First-principles data

crystal & system & theory & r(Pt-N) [Å] & shortest centre–ligand Pt–O bond distance [Å] & longest center-to-ligand Pt–O distance [Å] & minimum N-Pt-O angle [degrees] & widest N–Pt–O angle [degrees] & ∠O–Pt–O [degrees] \\
\hline
gaseous Pt(NH2)(acac)⁻ & doublet, anion of: (acetylacetonato)(amido)platinum & ωB97X-D3(BJ) & 1.966 & 2.122 & 2.372 & 115 & 164 & 81 \\